First-principles data

Calculations on a neutral Li-on-Fe antisite (LiFe) in LiFeO3 in R-3 (40-atom supercell) with HSE12s (remark: doubtful) yield a calculated max. energy gap near EF of 0.705 eV.

With DFT-PBEsol, we obtain for a substitutional Pd impurity at the Rh site (PdRh) in RhTeBr in P3m1 (1 of 9 replaced) (remark: doubtful: it includes the strain energy of another functional's geometry) a ΔE_sub of 0.24 eV.

Calculations on a (110)-oriented Pd4NiIn5 surface in P4/mmm (thickness t = 6.8 Å) with hybrid DFT (HSE06) yield a density of states N(E) averaged over approximately EF ± 0.2 eV of 0.383 states/eV per atom.

With DFT (r2SCAN), we obtain for a (110)-oriented BeCdSe2 surface in I-42d (thickness t = 8.0 Å) a surface energy σ of 0.42 J/m².

With hybrid DFT (HSE06), we obtain for the neutral In vacancy (VIn) (9-fold site) in In5Ga2Sn4 in C2/m (relative to the pure elements, supercell of 33 atoms) (remark: doubtful: it includes the strain energy of another functional's geometry) an energy of formation of 0.20 eV.

Calculations on the (010) surface of Pb2SeTe in C2/m (4.4 Å film) with hybrid DFT (HSE06) yield a mean nearest-neighbor separation of 2.879 Å, an extent of the slab's atomic coordinates along the surface normal of 2.240 Å and a closest atom–atom distance of 2.827 Å.

With PET-OMat-S (machine-learned potential), we obtain for the (010) surface of Sc5HfN6 in C2/m (9.5 Å film) a surface energy σ of 2.40 J/m².

With DFT (r2SCAN), we obtain for a neutral Hf vacancy in HfZr2TaN4 in P3m1 (32-atom cell) a density of states N(E) averaged over approximately EF ± 0.4 eV of 0.231 states/eV per atom.

Calculations on a (100)-oriented BaMgAsF surface in P4/nmm (thickness t = 13.1 Å) with TASK yield an EA of 0.89 eV.

Calculations on the neutral Te vacancy (VTe) (site 4 of 4) in Cd2Hg3STe4 in Cm (relative to the pure elements, supercell of 30 atoms) with hybrid DFT (HSE06) yield an energy of formation of 1.25 eV.

With hybrid DFT (HSE06), we obtain for the (0001) surface of Ti2TaMo2 in R-3m (9.2 Å film) (remark: doubtful: it includes the strain energy of another functional's geometry) a surface energy σ of 2.60 J/m².

With HISS, we obtain for ordered InTe0.5Se0.5 in Cm an effective mass of electrons of 0.21 mₑ.

Calculations on ZrNi6Sb in P4/mmm with PBEsol+DMFT yield a calculated band gap Eg of 0.00 eV.

Calculations on a neutral Co vacancy in La7YCo3 in P3 (33-atom cell, from the pure elements) with DFT-PBEsol yield an energy of formation of 0.18 eV.

With SG4, we obtain for Ge substituting for Si in CaLa2Si2 in P4/mbm (1 in 12) a ΔE_sub of -0.27 eV.

With hybrid DFT (HSE06), we obtain for a (100)-oriented AcZnAsO surface in P4/nmm (thickness t = 4.1 Å) a calculated minimum direct band gap of 1.686 eV.